{"compound": "Fe2Co3Pt", "space_group": "P-3m1", "system": "-1.2% uniaxial strain along [0001]", "method": "PET-OMat-S (machine-learned potential)", "E_strained − E_unstrained [meV per atom]": 1.742, "uniaxial tensile stress (negative in compression) [GPa]": -3.973}